With r2SCAN+SOC, we obtain for KCaCdBr5 (space group C2/c, no. 15) a spin splitting of the valence band of 0.00 meV, a valence-band linear Rashba/Dresselhaus spin-splitting coefficient of 0.00 eV Å, a spin splitting of the conduction band of 0.00 meV and a CB spin-splitting coefficient α of 0.00 eV Å.